Simulation summary

Within r²SCAN+rVV10, Tl2ZrS3 in P2_1/m is found to have a density of states effective mass for electrons of 2.8 m_0, a Nc at room temperature of 1.2e+20 cm^-3, a ΔE to next CB of 0.17 eV, a valence-band hole effective mass of 0.41 m_0, a hole density-of-states effective mass of 0.61 m_0 and a 300 K effective density of valence-band states NV of 1.2e+19 cm^-3.
Within r²SCAN, Pd5InTe in P4/mmm is found to have a lightness (L*) of 84, a CIELAB a* of 1, a CIELAB b* of 4 and a chroma in the CIE L*a*b* colour space of 5.
Within r²SCAN, YAgAl in Pnma is found to have an avg. Bader vol. (Y) of 16.7 Å3, an avg. Bader vol. (Ag) of 29.7 Å3 and an avg. Bader vol. (Al) of 17.9 Å3.
CaSiSe3 in P2_1/c was studied in r²SCAN+rVV10, where its avg. Bader vol. (Ca) equals 15.1 Å3, its avg. Bader vol. (Si) equals 8.5 Å3 and its avg. Bader vol. (Se) equals 38.7 Å3.
Within r²SCAN+rVV10, Y2Ag3ScTe6 in C2/m is found to have a calculated Eg (direct) of 1.17 eV and a calculated band gap including spin-orbit coupling of 0.56 eV.
YIrSb in Pnma was studied in r²SCAN, where its reflectance at 450 nm equals 40 %, its reflectance at 550 nm equals 39 %, its reflectance at 633 nm equals 42 % and its reflectance at 650 nm equals 44 %.
Within r²SCAN, La2NiRh3As4 in P-4m2 is found to have an atomic volume of 18 Å^3/atom.
Mn2Ni3Ir3 in Pmmm was studied in r²SCAN, where its μ_0M_s equals 0.90 T and its spin polarization of the density of states at the Fermi level equals 40 %.
SrCrF4 in I4/mcm was studied in r²SCAN+U shifted to the HSE06 gap, where its static index of refraction (electronic only) equals 1.50, its electronic dielectric constant equals 2.24, its index of refraction at 589 nm equals 1.50, its long-wavelength birefringence equals 0.006, its birefringence at 589 nm equals 0.008 and its Abbe value equals 76.
Within r²SCAN, Ti3O3N2 in Cm is found to have a second-order elastic constant C46 of 0.1 GPa.
HfTiNi2Sn2 in Pm was studied in HSE, where its calculated Eg (direct) equals 0.53 eV, its calculated band gap including spin-orbit coupling equals 0.51 eV and its calculated smallest direct gap including spin–orbit coupling (SOC) equals 0.51 eV.
Within r²SCAN, C16H11OCl in P1 is found to have a band gap Eg neglecting spin-orbit coupling (r2SCAN) of 2.35 eV.
Ag15InSn4 in P4/mmm was studied in r²SCAN, where its ħω_p (intraband, unscreened) equals 7.28 eV, its unscreened plasma energy (minimum over polarisation directions) equals 6.70 eV, its −ε′/ε″ (633 nm) equals 2.5, its solar absorptance αs (opaque) equals 19 %, its visible light transmission (VLT) through a 10 nm film equals 41 % and its hyperbolic bandwidth equals 0.00 eV.
Within r²SCAN+rVV10, Ba2AlBi2 in Ibam is found to have an atomic volume of 38 Å^3/atom.
Within r²SCAN+rVV10, La5SbP4 in C2/m is found to have a second-order elastic constant C46 of -14.9 GPa.
Within r²SCAN, ZrRuAs in Pnma is found to have an electron occupation of the 4p subshell per arsenic atom of 3.5 and an EF-referenced center of mass of the occupied As 4p partial DOS of -4.83 eV.